Calculated properties

* Ba₂Pd₄GaSn (Pmm2): PBEsol total magnetic moment per atom 0.0 μ_B/atom
* HfCuAl (Cmcm): r2SCAN atomic volume 16 Å^3/atom
* LiSbS₂ (Pnma), gap: HSE06, wavelength: 589, thickness: 500: r2SCAN+D4 calculated EP at the smallest direct gap 0.23 eV
* Mg₂Ni₅In₃ (R-3m): PBEsol crystallographic density Dx 7.96 g/cm3, total density of states (TDOS) at EF 0.55 per eV per atom
* Ti₃Tc₂ (I4/mmm): PBEsol total magnetic moment per atom 0.0 μ_B/atom
* CsAuTeO₅ (Cmcm): HSE06 calculated energy band gap 3.3 eV
* Mn₃Sn₂ (Pnma): r2SCAN calculated energy band gap 0.0 eV
* CaPbF6 (Fm-3m): HSE06 total magnetic moment per atom 0.0 μ_B/atom
* Pb3TiO5 (P1): r2SCAN r2SCAN-calculated ε_inf 5.25
* LiMnF₄ (R3): r2SCAN+U crystallographic density Dx 2.45 g/cm3, E_compound − E_competing phases 229 meV atom⁻¹
* Sr₂FeIrO₆ (I4/mmm): r2SCAN total magnetic moment per atom 0.0 μ_B/atom
* Li₂MgBeH₆ (P-1): r2SCAN atomic volume 9 Å^3/atom
* KSr3GeCl3 (Pm-3m): HSEsol calculated lowest direct bandgap 0.49 eV, crystallographic density Dx 3.35 g/cm3, E_compound − E_competing phases 12 meV atom⁻¹
* AgO₂ (Pa-3): PBE total magnetic moment per atom 0.0 μ_B/atom
* LaAuSn (P-62m), no spin: r2SCAN incompressibility 67 GPa
* Cu₃Ru₄O₁₂ (Im-3): r2SCAN total magnetic moment per atom 0.4 μ_B/atom